transition-state theory on r2SCAN+rVV10 predicts that the reaction Hf(NMe2)4 → HfC8H24N4(H)* (in which the surface's O-H bond parts, with what it took from the surface in brackets; Hf(NMe2)4 = tetrakis(dimethylamido)hafnium) at a full inhibitor layer of 1-octanethiol (bound by OctSH + OH* → C8H17S* + H2O; 4.2 per nm²), less one molecule per cell, on amorphous HfO2 with 6.7 OH per nm² (1.19 nm² cell, gas at 10 Pa) (remark: not checked against measurements; from a constrained structure, not a true saddle; one patch of a glass that a learned potential made; the product can fall back, so it assumes a further step that takes 1 s; the top may be a constrained point on the way into the layer; with estimated vibrations) has a log10 of the net rate per site in s⁻¹, ignoring competing reactions (150 °C) of -3.8, a log10 of the net rate per site in s⁻¹, ignoring competing reactions (250 °C) of -6.9 and a log10 of the net rate per site in s⁻¹, ignoring competing reactions (350 °C) of -9.1.